According to PBEsol, Zr4N3(100) (I4/mmm, No. 139) (thickness t = 4.5 Å) has a D(E) averaged from about 0.2 eV below to about 0.2 eV above E_F of 0.439 states/eV per atom.
According to vdW-DF2, neutral zinc on the aluminum site in AlZnCa (C2/m, No. 12) (36-atom supercell, elemental reference states) (remark: doubtful: it includes the strain energy of another functional's geometry) has an energy of formation of 0.1 eV.